DFT results

HSE06 gives S-site N ($\mathrm{N_{S}}$) in sphalerite (zinc monosulfide) (in its lowest form at each charge) (remark: not checked against measurements) a lowest principal value of the force dipole tensor at defect charge q = 0 (positive when it dilates the crystal) of -4.7 eV, a median of the three elastic dipole tensor eigenvalues for the defect with charge 0 (positive when the crystal tends to expand) of -4.7 eV and a largest principal value of the elastic dipole tensor in charge state 0 (positive for lattice expansion) of -1.7 eV.
HSE06 gives a complex of Ga-site Al and a native O interstitial ($\mathrm{Al_{Ga}}$–$\mathrm{O_{i}}$) in indium gallium zinc oxide [P2/m] (with its cations ordered, in its lowest form at each charge) (remark: the supercell may bias an open shell's anisotropy; not checked against measurements) a lowest diagonal component of the elastic dipole tensor in its principal axes, for charge state +1 and a Fermi level at the valence band edge (positive if it swells the crystal) of 3.0 eV, a median eigenvalue of P$_{ij}$ for q = +1 and E$_{F}$ = E$_{v}$ (positive = lattice expansion) of 5.7 eV and a largest eigenvalue of the defect force-dipole tensor at charge +1, with the Fermi level at the valence band edge (positive when the defect expands the lattice) of 19.1 eV.
RPBE predicts that a Ti-vacancy complex ($\mathrm{Ti_{Ru}}$–$\mathrm{V_{Ru}}$) in hcp elemental ruthenium (in the lowest form on its migration path) (remark: a rival form or path lies close; the same calculation in PBEsol missed its lab check) has a lowest principal value of the force dipole tensor (positive when it dilates the crystal) of -5.0 eV, an intermediate principal elastic dipole component (sign convention: positive = expansive) of -4.4 eV and a largest eigenvalue of the defect force-dipole tensor (positive when the defect expands the lattice) of -1.2 eV.
DD-r2SCAN predicts that Os on Zr's site in monoclinic ZrO2 [P21/c] (in its lowest form at each charge) (remark: the supercell may bias an open shell's anisotropy; not checked against measurements) has a lowest principal value of the force dipole tensor at defect charge q = 0 (positive when it dilates the crystal) of -9.1 eV, a median of the three elastic dipole tensor eigenvalues for the defect with charge 0 (positive when the crystal tends to expand) of -1.1 eV and a largest principal value of the elastic dipole tensor in charge state 0 (positive for lattice expansion) of 3.3 eV.
HSE06 predicts that a Tc substitutional on Ga in wurtzite GaN (in its lowest form at each charge) (remark: not checked against measurements) has a lowest diagonal component of the elastic dipole tensor in its principal axes, for charge state +2 and a Fermi level at the valence band edge (positive if it swells the crystal) of 1.3 eV, a median eigenvalue of P$_{ij}$ for q = +2 and E$_{F}$ = E$_{v}$ (positive = lattice expansion) of 8.1 eV and a largest eigenvalue of the defect force-dipole tensor at charge +2, with the Fermi level at the valence band edge (positive when the defect expands the lattice) of 8.1 eV.
HSEsol gives Si-site Hg ($\mathrm{Hg_{Si}}$) in α-quartz silicon(IV) oxide [P3$_{2}$21] (in its lowest form at each charge) (remark: the supercell may bias an open shell's anisotropy; not checked against measurements) a lowest diagonal component of the elastic dipole tensor in its principal axes, for charge state -1 and a Fermi level at the valence band edge (positive if it swells the crystal) of 1.3 eV, a median eigenvalue of P$_{ij}$ for q = -1 and E$_{F}$ = E$_{v}$ (positive = lattice expansion) of 2.3 eV and a largest eigenvalue of the defect force-dipole tensor at charge -1, with the Fermi level at the valence band edge (positive when the defect expands the lattice) of 9.4 eV.
DD-r2SCAN gives F on O's site next to Ti on Hf's site in HfO2 [Pca21] (in its lowest form at each charge) (remark: the supercell may bias an open shell's anisotropy; not checked against measurements) a lowest diagonal component of the elastic dipole tensor in its principal axes, for charge state -1 and a Fermi level at the valence band edge (positive if it swells the crystal) of 0.9 eV, a median eigenvalue of P$_{ij}$ for q = -1 and E$_{F}$ = E$_{v}$ (positive = lattice expansion) of 4.2 eV and a largest eigenvalue of the defect force-dipole tensor at charge -1, with the Fermi level at the valence band edge (positive when the defect expands the lattice) of 8.3 eV.
DD-r2SCAN predicts that a complex of O-site F and O-site N ($\mathrm{F_{O}}$–$\mathrm{N_{O}}$) in alpha-aluminum(III) oxide (in its lowest form at each charge) (remark: the supercell may bias an open shell's anisotropy; not checked against measurements) has a lowest diagonal component of the elastic dipole tensor in its principal axes, for charge state +1 and a Fermi level at the valence band edge (positive if it swells the crystal) of -0.9 eV, a median eigenvalue of P$_{ij}$ for q = +1 and E$_{F}$ = E$_{v}$ (positive = lattice expansion) of 7.0 eV and a largest eigenvalue of the defect force-dipole tensor at charge +1, with the Fermi level at the valence band edge (positive when the defect expands the lattice) of 13.1 eV.